According to HSE06, the chlorine-on-oxygen substitutional defect in amorphous indium-gallium-zinc oxide (In:Ga:Zn molar ratio of 1:1:2) (remark: a learned potential made the glass; not checked against measurements) has a standard deviation over sites of the reaction energy of filling the O vacancy (from ½Cl2, charge +2 when empty and +1 when filled, Fermi level at the conduction band minimum) of 0.82 eV.